According to r²SCAN+rVV10, the band of the O-H stretch of OH bonded to Si (3 modes per cell) at the reacting site before the step O-H* + Hf(OMe)4 → O-Hf(OMe)3* + MeOH on α-cristobalite SiO2(101) surface with 4.9 single silanol groups per nm² (supercell cross-section 1.6 nm²) (remark: not checked against measurements) has an infrared intensity (per cell, field normal to the surface) of 12 km/mol.
At the ωB97X-D3(BJ) level, gaseous C6H5I⁺ (doublet, cation of: iodobenzene) shows a C-I bond length of 2.004 Å, a shortest C-C bond length of 1.370 Å, a longest C-C bond length of 1.423 Å and a C-H bond length of 1.083 Å.